orthorhombic Y₂S₂Se (space group Immm), under +6.75% shear between [010] and [100]
functional: GW (G0W0 from PBEsol)
calculated energy band gap: 2.79 eV